DFT results

At the HSE06 level, a (100)-oriented film of LaAu2ZnAl (thickness t ≈ 8 Å) shows a calculated band gap of 0.00 eV.
At the HSE06 level, the (110) cubic HfZrMoIr surface (space group F-43m) (film 9.2 angstroms in thickness) shows a calculated band gap of 0.00 eV.